Simulation summary

ordered Hg0.5Cd0.5Se0.5Te0.5 in P-4m2, tetragonal, Pmm2 order with 33% unlike pairs
functional: Stillinger-Weber (force field)
total-energy difference E − E(ordered P-4m2): -0.399 meV atom⁻¹

ordered InP0.25As0.25Sb0.5 in I-42m, tetragonal
functional: vdW-DF2
remark: doubtful: it includes the strain energy of another functional's geometry
total-energy difference E − E(ordered P-4m2): -4.227 meV atom⁻¹

ordered AlAs0.75Sb0.25 in I212121, orthorhombic
functional: WC
total-energy difference E − E(ordered P-4m2): -3.513 meV atom⁻¹

BAlPSb in Pmm2, orthorhombic
functional: PET-OMat-S (machine-learned potential)
total-energy difference E − E(ordered P-4m2): 22.85 meV atom⁻¹

ordered Cs0.5K1.5S in Ibam, orthorhombic
functional: WC
remark: doubtful: it includes the strain energy of another functional's geometry
total-energy difference E − E(ordered P-4m2): -9.501 meV atom⁻¹

Al2CoPt2MnTi2 in C222, orthorhombic, C222 order
functional: DFT-HSE06
remark: doubtful: it includes the strain energy of another functional's geometry
total-energy difference E − E(ordered P-4m2): -1.694 meV atom⁻¹